Simulation summary

YTaGe (P4/nmm) was studied in DFT (r2SCAN), where its formation energy per atom equals -0.68 eV atom⁻¹.
RuPt5Pd4 (P4/mmm) was studied in vdW-DF (remark: doubtful: it includes the strain energy of another functional's geometry), where its formation energy per atom equals 0.02 eV atom⁻¹.
RbAuO (I4/mmm) was studied in r2SCAN+D3(BJ)-ATM, where its formation energy per atom equals -0.95 eV atom⁻¹.
Within DFT-PBEsol, NP-LaPdSn is found to have a formation energy per atom of -0.94 eV atom⁻¹.